| Compound | Space group | Case | Theory | Remark | Result | measured |
|---|---|---|---|---|---|---|
| InBAl2As4 | Pm | -2.4% uniaxial strain along [100], other dimensions held | LDA | - | energy relative to the unstrained structure 5.257 meV atom⁻¹; uniaxial stress (tension positive) -3.261 GPa | - |
| Ga2PAs | P3m1 | - | PBE | doubtful | low-frequency dielectric constant 14.1 | - |
| ordered Al$_{0.5}$Ga$_{0.5}$N | P4/mmm | - | HSEsol | - | calculated minimum vertical band gap 3.561 eV | - |
| TiO2 | P6222 | - | MS2 | - | calculated minimum vertical band gap 3.808 eV | TiO2 (anatase, I41/amd): smallest direct gap 3.5 eV |
| Ga1 In1 S1 Se1 | - | ultrathin sheet, ε$_{biax}$ = -1% in plane | PBEsol | - | energy relative to the unstrained structure 2.045 meV atom⁻¹; mean normal membrane stress (tension positive) -0.906 N/m | - |
| Co5Ge2Si3 | P4/mmm | +1% biaxial strain in the (001) plane | PBE | - | density of states N(E) averaged over approximately E$_{F}$ ± 0.2 eV 0.630 states/eV per atom; spin polarization near the Fermi level -33.66 %; highest spin magnetic moment among all atomic sites 0.670 μB; energy relative to the unstrained structure 1.590 meV atom⁻¹; direction-averaged in-plane stress σ$_{ip}$ (positive for tension) 1.969 GPa | - |
| C1 N4 Si2 | Aea2 | under biaxial strain of +3.6% in the (001) plane | PBE | - | V/N 14.2 Å³ per atom | - |
| Cu1 Zr1 | Cm | under biaxial strain of -1.2% in the (100) plane | EAM (force field) | doubtful: it relaxed to a cell whose proportions differ from the given one's by over 8% | energy relative to the unstrained structure 2.403 meV atom⁻¹; direction-averaged in-plane stress σ$_{ip}$ (positive for tension) -1.724 GPa | - |
| Mo1 Re1 S2 Se2 | P3m1 | - | PBE+D3(BJ) | - | density 7.696 g cm⁻³; mean nearest-neighbor separation 2.437 Å; length of lattice vector a 3.184 Å; unit-cell edge length c 12.39 Å; average of the 6 shortest interatomic distances from the Re site 2.469 Å | - |
| Ga2Al3As4Sb | R3m | - | PET-OMat-S (machine-learned potential) | - | elastic constant C$_{44}$ 31.86 GPa | - |
| Mg4 O8 Si1 Sn1 | P3m1 | +0.5% strain applied along the [0001] axis | PBEsol | - | hole conductivity effective mass (directional harmonic mean) 3.439 m0; energy relative to the unstrained structure 0.201 meV atom⁻¹; uniaxial stress (tension positive) 1.352 GPa | - |
| rutile SnO$_{2}$ | - | -1.5% strain applied along the [001] axis | SevenNet-0 (machine-learned potential) | - | energy relative to the unstrained structure 2.204 meV atom⁻¹; uniaxial stress (tension positive) -3.748 GPa | - |
| Ga12 Th1 | Fm-3m | - | PET-OMat-S (machine-learned potential) | without LO-TO splitting | highest phonon wavenumber at q = 0 (without LO–TO splitting) 297 cm^-1 | - |
| ordered Sn$_{0.5}$Si$_{0.5}$O$_{2}$ | Pmn2$_{1}$ | under biaxial strain of +1% in the (001) plane | PBE+D3 | - | calculated minimum vertical band gap 1.611 eV | - |
| B2 CoFe | Pm-3m | - | EAM (force field) | - | energy relative to the R-3m phase -37.67 meV atom⁻¹ | - |
| ordered AlP$_{0.5}$As$_{0.5}$ | P3m1 | under biaxial strain of -4.5% in the (11-20) plane | r2SCAN | - | electron band mass 0.34 m0 | - |
| S1 Se3 Sn6 Te2 | C2/m | under biaxial strain of -1.2% in the (001) plane | PBEsol | - | V/N 27.1 Å³ per atom | - |
| Li3Sb | P4/mmm | - | r2SCAN | - | density of states N(E) averaged over approximately E$_{F}$ ± 0.2 eV 0.455 states/eV per atom; mean carrier speed at the Fermi energy 5.428 10⁵ m/s | - |
| Al8 Ga1 In1 Sb10 | Cm | - | PBEsol | - | calculated minimum vertical band gap 0.709 eV | - |
| Al8Te3Se3S2 | P3m1 | - | PBE+D3(BJ) | - | formation energy per atom -0.53 eV atom⁻¹ | - |
| Hf3PtSi4 | Pm | - | PBEsol | - | formation energy per atom -0.68 eV atom⁻¹ | - |
| Au2 In1 | P6$_{3}$/mmc | at 10 GPa | MS2 | - | density of states N(E) averaged over approximately E$_{F}$ ± 0.2 eV 0.199 states/eV per atom | - |
| ordered AlP$_{0.5}$Sb$_{0.5}$ | P3m1 | -1.5% strain applied along the [11-20] axis | r2SCAN | - | average transverse strain 0.341 % | - |
| Ba1 O6 Sr1 Ti2 | Imm2 | -1.2% strain applied along the [100] axis | PBEsol | - | V/N 12.2 Å³ per atom | - |